Calculated properties

the reaction CH2N* → HCN* + H* on Si-terminated TiSi(210) (axes b < c < a) was studied in harmonic transition-state theory on rev-vdW-DF2 (remark: this method missed its lab check on barriers), where its log10 k_fwd (s⁻¹) at 200 °C equals 0.5, its log10 k_fwd (s⁻¹) at 300 °C equals 2.7, its log10 k_fwd (s⁻¹) at 400 °C equals 4.2 and its log₁₀(k_−1/s⁻¹), reverse step, per site with θ = 1 for each reacting adsorbate, T = 300 °C equals 6.2.
Within rev-vdW-DF2, an antiparallel PtSe2/GaSe heterobilayer with AbbA BaC stacking (PtSe2 on top) (stacking listed bottom to top, anions in uppercase, layers strained to a common in-plane lattice constant) (remark: not checked against measurements; sensitive to the choice of valence shells) is found to have a vertical distance between the nearest atomic planes of adjacent layers of 3.137 Å.